Task: estimate the r2SCAN+rVV10 result for Ca2PbI6 (space group R-3m).
Answer: m_e* (∥ ab) 0.29 m0

Task: estimate the r2SCAN+rVV10 result for InLuBa2Se5 (space group Cmc2_1).
Answer: absolute value of the nuclear quadrupole coupling constant of indium 191 MHz and highest NQR transition frequency for In 30.0 MHz

Task: estimate the r2SCAN result for ZnCuAgF6 (space group P-31c).
Answer: energy above the convex hull 17 meV per atom, E_coh 3.41 eV/atom and density 5.02 g/cm^3

Q: What does r2SCAN give for Pt2NiLa4 (space group C2/m)?
A: The reflectance at a wavelength of 450 nm is 46 %, the reflectance at a wavelength of 550 nm is 51 %, the reflectance at a wavelength of 633 nm is 51 % and the reflectance at a wavelength of 650 nm is 52 %.

Q: What does r2SCAN give for RhNi4Zr (space group F-43m) (remark: metallic, and in good metals electrons carry most of the heat)?
A: The ratio of bulk modulus to shear modulus is 2.01, the speed of sound (longitudinal) is 6.08 km/s, the shear-wave speed c_s is 3.32 km/s, the average elastic wave velocity v_m is 3.70 km/s, the characteristic Debye temperature Θ is 474 K and the κ_L,min is 1.3 W/(m K).

Task: estimate the r2SCAN result for Pt2RhRu (space group P4mm).
Answer: Ru–Rh nearest-neighbor distance 2.62 Å and shortest Pt–Pt distance 2.72 Å

Q: What does r2SCAN give for SnIn2PdSr (space group I4mm)?
A: The absorption cross section per particle volume (C_abs/V) for a small sphere immersed in water, 400 to 700 nm is 15 μm²/μm³ and the absorption cross section per particle volume (C_abs/V) for a small sphere immersed in water, 700 to 1350 nm is 6.4 μm²/μm³.

Q: What does r2SCAN give for MgCaBa (space group I4mm)?
A: The imaginary part of the interband dielectric function at 0.5 eV is 67, the imaginary part of the interband dielectric function at 0.75 eV is 39, the imaginary part of the interband dielectric function at 1 eV is 31, the imaginary part of the interband dielectric function at 1.25 eV is 23, the imaginary part of the interband dielectric function at 1.5 eV is 12 and the imaginary part of the interband dielectric function at 2 eV is 7.1.

Task: estimate the r2SCAN result for KSbBr2F4 (space group P42/m).
Answer: cell volume per atom 26.2 Å³/atom

Task: estimate the r2SCAN+rVV10 result for Np3InRb3S8 (space group R-3m).
Answer: absolute value of the nuclear quadrupole coupling constant of indium 3.38 MHz and highest NQR transition frequency for In 0.563 MHz

Task: estimate the r2SCAN+U shifted to the HSE06 gap result for Mn2P3O10 (space group P-1).
Answer: principal refractive index at 589 nm (49° from b) 1.60, n(589 nm) at 6° from c 1.63 and refractive index at 589 nm in a direction 34° from the a axis 1.93

Q: What does r2SCAN give for Nb4Ba4O11 (space group P4/mmm)?
A: The absorption cross section per particle volume (C_abs/V) for a small sphere immersed in water, 400 to 700 nm is 30 μm²/μm³ and the absorption cross section per particle volume (C_abs/V) for a small sphere immersed in water, 700 to 1350 nm is 22 μm²/μm³.